gaseous AlMe3(AsH3), name: (arsine)trimethylaluminium; ωB97M-V//ωB97X-D3(BJ); As 4p contribution to the orbital occupied by the extra electron in the fragmented anion 68 %; H 1s contribution to the orbital occupied by the extra electron in the fragmented anion 18 %; Al 3p contribution to the orbital occupied by the extra electron in the fragmented anion 6 %; root-mean-square radius of the orbital occupied by the excess electron in the dissociated anion 2.2 angstrom